compound	case	theory	remark	isotropic ¹⁷⁷Hf hyperfine coupling a [MHz]	axial ¹⁷⁷Hf hyperfine coupling b (A∥ = a + 2b) [MHz]
monoclinic hafnium dioxide	Sn at the Hf position complexed with Sn at the Hf position (Sn_{Hf}–Sn_{Hf}), charge +1, spin 1/2, about C1 symmetry, nucleus: Hf with 7 O at 2.04 to 2.24 Å, 2.24 Å from the atom with the most spin	HSE06	the isotropic part lacks core polarization	-14.5	-0.71